Simulation summary

Q: What does N12 give for a neutral As vacancy in ScPd7As2 in I4/mmm, #139 (simulation box of 30 atoms)?
A: The N(E) within ~0.4 eV of E_F is 0.362 states/eV per atom.

Task: estimate the OFR2 result for Nb substituting for Ta in ZrTaIr2Si2 in P21/m (1 in 4).
Answer: N(E) within ~0.4 eV of E_F 0.478 states/eV per atom